Simulation summary

Compound  Space group  Case  Theory  Remark  Change in the relaxed work of separation per Ta atom (its segregation energy from the crystal to the new surface, negative if it embrittles) [eV]  Relative change in the relaxed work of separation (from the pure crystal's) [%]  Relaxed work of separation (both faces together) [J/m²]
MoSi₂  I4/mmm  brittle cleavage along a (001) sheet of Ta solutes occupying Mo lattice sites, C11b structure with 2.44 Ta atoms per nm² (equivalently 1 per 4 2D primitive cells), neutral cell, separation between planes 1.33 Å apart, both cleavage faces terminated by Si  r2SCAN meta-GGA  not checked against measurements  -0.31  -2.5  4.80